revTPSS run on hexagonal WHfC2 (space group P63/mmc), substrate: AlN(0001) finished: strain ε at the optimal simple lattice match with AlN(0001) = 0.1 %, strain ε of the best symmetry-retaining coincidence lattice with AlN(0001) = 0.1 %, misfit strain ε on the AlN(0001) substrate (optimal simple match with symmetry preserved) = 0.1 %, minimal coincident interface area (MCIA) with AlN(0001) at 2% tolerance = 8 Å²